Computed values

| Formula | System | Theory | Remark | Result |
|---|---|---|---|---|
| the reaction CH2C(O)CHC(O)O* + O* → CHC(O)CHC(O)O* + OH* on Rh(100) | - | harmonic transition-state theory on rev-vdW-DF2 | this method missed its lab check on barriers | log10 of the forward reaction rate per site in s⁻¹ at unit coverages and 200 °C -0.3; log10 of the forward reaction rate per site in s⁻¹ at unit coverages and 300 °C 2.0; log10 of the forward reaction rate per site in s⁻¹ at unit coverages and 400 °C 3.6; log10 of the reverse reaction rate per site in s⁻¹ at unit coverages and 300 °C 4.0 |
| NH$_3$* + I* ⟶ NH$_2$* + HI* on the mixed Sc-Si termination of ScSi(010) with axes c < a < b | - | harmonic transition-state theory on RPBE//rev-vdW-DF2 | a lower path, on which other bonds change too, may exist | log10 of the forward reaction rate per site in s⁻¹ at unit coverages and 200 °C -9.1; log10 of the forward reaction rate per site in s⁻¹ at unit coverages and 300 °C -5.3; log10 of the forward reaction rate per site in s⁻¹ at unit coverages and 400 °C -2.5; log10 of the reverse reaction rate per site in s⁻¹ at unit coverages and 300 °C 10.2 |
| CH$_2$CH$_2$I(a) → C$_2$H$_4$(a) + I(a) on the Pt(111) facet | - | harmonic transition-state theory on RPBE//rev-vdW-DF2 | - | log10 of the forward rate coefficient in s⁻¹ at 200 °C 12.6; log10 of the forward rate coefficient in s⁻¹ at 300 °C 12.7; log10 of the forward rate coefficient in s⁻¹ at 400 °C 12.8; log10 of the reverse reaction rate per site in s⁻¹ at unit coverages and 300 °C 1.1 |
| elementary step Ir(acac)(CO)$_2$* → Ir(CO)$_2$* + acac* on Ir(111) predosed with Zn to 15.5 per nm² | 1.61 nm² cell, acac: acetylacetonate | harmonic transition-state theory on rev-vdW-DF2 | this method missed its lab check on clean surfaces' barriers; DFT didn't follow the whole path; may be too fast, as any rise to the separated fragments isn't counted | log10 of the forward rate coefficient in s⁻¹ at 200 °C 5.6; log10 of the forward rate coefficient in s⁻¹ at 300 °C 6.8; log10 of the forward rate coefficient in s⁻¹ at 400 °C 7.7; log₁₀ of the surface reaction probability per collision from the gas phase at 300 °C -3.8 |
| reaction SiH$_2$Cl$_2$* → SiHCl$_2$* + H* on Ru/Si-terminated CsCl-type RuSi(110) with 16.5 Ru per nm² preadsorbed | 0.97 nm² of surface per periodic cell | harmonic transition-state theory on optB88-vdW//rev-vdW-DF2 | the same calculation in rev-vdW-DF2 missed its lab check on clean surfaces' barriers; the program warned about an electronic state; an adsorbed state may be short-lived; it may split as it lands; the surface itself rearranges; no saddle was found on the path; further bonds break past the saddle | log10 of the forward rate coefficient in s⁻¹ at 200 °C 12.5; log10 of the forward rate coefficient in s⁻¹ at 300 °C 12.8; log10 of the forward rate coefficient in s⁻¹ at 400 °C 12.9 |
| reaction MoHCp(CO)3* → MoHCp(CO)2* + CO* on Mo(110) precovered with 9.1 CO per nm² | 1.75 nm² of surface per periodic cell | harmonic transition-state theory on rev-vdW-DF2 | this method missed its lab check on clean surfaces' barriers; the saddle has no imaginary mode on a rigid slab; may be too fast, as any rise to the separated fragments isn't counted | log10 of the forward rate coefficient in s⁻¹ at 200 °C 11.7; log10 of the forward rate coefficient in s⁻¹ at 300 °C 11.9; log10 of the forward rate coefficient in s⁻¹ at 400 °C 12.1 |
| reaction Ru(CH2CHCHCH2)(PhEt)* + O* → Ru(CH2CHCCH2)(PhEt)* + OH* on Ru(10-15) precovered with 5.9 O per nm² | 1.69 nm² cell, PhEt: ethylbenzene | harmonic transition-state theory on RPBE//rev-vdW-DF2 | the layer rearranges into a higher form than its reference, and a lower one may exist; the search may have missed a lower arrangement of the layer; may be too fast, as any rise to the separated fragments isn't counted | log10 of the forward reaction rate per site in s⁻¹ at unit coverages and 200 °C -5.7; log10 of the forward reaction rate per site in s⁻¹ at unit coverages and 300 °C -2.4; log10 of the forward reaction rate per site in s⁻¹ at unit coverages and 400 °C -0.1 |
| dissociation of adsorbed CH$_3$NH to adsorbed CH$_3$ and NH on Si-terminated HfSi(210) (lattice constants b < c < a) | - | harmonic transition-state theory on r²SCAN+rVV10//rev-vdW-DF2 | the same calculation in rev-vdW-DF2 missed its lab check on barriers | log10 of the forward rate coefficient in s⁻¹ at 200 °C 0.3; log10 of the forward rate coefficient in s⁻¹ at 300 °C 2.6; log10 of the forward rate coefficient in s⁻¹ at 400 °C 4.2; log10 of the reverse reaction rate per site in s⁻¹ at unit coverages and 300 °C -5.9 |
| reaction MoBr$_4$* + SiH$_3$* → MoBr$_3$* + SiH$_3$Br* on tetragonal MoSi$_2$(110) with a mixed Mo/Si termination | - | harmonic transition-state theory on RPBE//rev-vdW-DF2 | - | log10 of the forward reaction rate per site in s⁻¹ at unit coverages and 200 °C 5.8; log10 of the forward reaction rate per site in s⁻¹ at unit coverages and 300 °C 7.1; log10 of the forward reaction rate per site in s⁻¹ at unit coverages and 400 °C 8.1; log10 of the reverse reaction rate per site in s⁻¹ at unit coverages and 300 °C 9.8 |
| Si$_3$H$_8$(ads) → SiH$_3$SiHSiH$_3$(ads) + H(ads) on C54 TiSi$_2$(111) (Si termination, CH$_3$CH(CH$_3$)O precoverage 4.4 nm⁻²) | 1.36 nm² of surface per periodic cell | harmonic transition-state theory on r²SCAN+rVV10//rev-vdW-DF2 | the same calculation in rev-vdW-DF2 missed its lab check on clean surfaces' barriers; the surface itself rearranges; the layer rearranges into a lower form than its reference; an adsorbed state may be short-lived; it may split as it lands; the layer has a lower arrangement that the search missed; counts from the reactant's rearranged layer; the top may be too high, as its layer is in a higher form than the reactant's; the search may have missed a lower arrangement of the layer | log10 of the forward rate coefficient in s⁻¹ at 200 °C -9.3; log10 of the forward rate coefficient in s⁻¹ at 300 °C -6.0; log10 of the forward rate coefficient in s⁻¹ at 400 °C -3.7 |
| reaction Ta(N(CH3)2)5(NH3)* → Ta(HN(CH3)2)(N(CH3)2)4(NH2)* on N-terminated ε-TaN(10-11) | - | harmonic transition-state theory on optB88-vdW//rev-vdW-DF2 | the same calculation in rev-vdW-DF2 missed its lab check on barriers; further bonds break past the saddle | log10 of the forward rate coefficient in s⁻¹ at 200 °C 5.8; log10 of the forward rate coefficient in s⁻¹ at 300 °C 6.5; log10 of the forward rate coefficient in s⁻¹ at 400 °C 7.0; log10 k$_r$ (s⁻¹) for the reverse reaction at 300 °C -2.5 |
| reaction TaF* → Ta* + F* on Al-terminated Al$_3$Ta(110) precovered with 8.6 F per nm² | 1.4 nm² of surface per periodic cell | harmonic transition-state theory on optB88-vdW//rev-vdW-DF2 | the same calculation in rev-vdW-DF2 missed its lab check on clean surfaces' barriers; the surface itself rearranges; the layer rearranges into a higher form than its reference, and a lower one may exist; the barrier may be too high, as the path starts above the reactants' lowest state; the saddle has no imaginary mode on a rigid slab; may be too fast, as any rise to the separated fragments isn't counted | log10 of the forward rate coefficient in s⁻¹ at 200 °C -9.8; log10 of the forward rate coefficient in s⁻¹ at 300 °C -5.9; log10 of the forward rate coefficient in s⁻¹ at 400 °C -3.1 |
| surface reaction AlH$_3$Cl* → AlH$_3$* + Cl* over η2-CuAl(001) (Al/Cu termination, b < c < a setting) | - | harmonic transition-state theory on rev-vdW-DF2 | this method missed its lab check on barriers; an earlier saddle may be higher | log10 of the forward rate coefficient in s⁻¹ at 200 °C 9.6; log10 of the forward rate coefficient in s⁻¹ at 300 °C 10.2; log10 of the forward rate coefficient in s⁻¹ at 400 °C 10.6; log10 of the reverse reaction rate per site in s⁻¹ at unit coverages and 300 °C 10.7 |
| *AlH$_2$Cl → *AlH$_2$ + *Cl on Ni$_2$Al$_3$(10$\bar{1}$1) (Al-terminated) | - | harmonic transition-state theory on optB88-vdW//rev-vdW-DF2 | the same calculation in rev-vdW-DF2 missed its lab check on barriers | log10 of the forward rate coefficient in s⁻¹ at 200 °C 9.8; log10 of the forward rate coefficient in s⁻¹ at 300 °C 10.3; log10 of the forward rate coefficient in s⁻¹ at 400 °C 10.6; log10 of the reverse reaction rate per site in s⁻¹ at unit coverages and 300 °C 9.9; log₁₀ of the surface reaction probability per collision from the gas phase at 300 °C 0.0 |
| dissociation of adsorbed AlCl₃ into adsorbed AlCl₂ and Cl on Al/Rh-terminated RhAl(110) with 11.9 preadsorbed F atoms per nm² | 1.01 nm² cell | harmonic transition-state theory on rev-vdW-DF2 | this method missed its lab check on clean surfaces' barriers; the surface itself rearranges; the layer rearranges into a lower form than its reference; an adsorbed state may be short-lived; it may split as it lands; counts from the reactant's rearranged layer; may include a further rebuilding of the surface; may be too fast, as any rise to the separated fragments isn't counted | log10 of the forward rate coefficient in s⁻¹ at 200 °C 12.2; log10 of the forward rate coefficient in s⁻¹ at 300 °C 12.3; log10 of the forward rate coefficient in s⁻¹ at 400 °C 12.3 |
| the reaction MoOBr2* → MoOBr* + Br* on Si-terminated Mo3Si(110) precovered with 11.8 O per nm² | 1.35 nm² cell | harmonic transition-state theory on r²SCAN+rVV10//rev-vdW-DF2 | the same calculation in rev-vdW-DF2 missed its lab check on clean surfaces' barriers; the surface itself rearranges; the layer rearranges into a higher form than its reference, and a lower one may exist; the layer has a lower arrangement that the search missed; the saddle has no imaginary mode on a rigid slab | log10 of the forward rate coefficient in s⁻¹ at 200 °C 10.0; log10 of the forward rate coefficient in s⁻¹ at 300 °C 10.4; log10 of the forward rate coefficient in s⁻¹ at 400 °C 10.7 |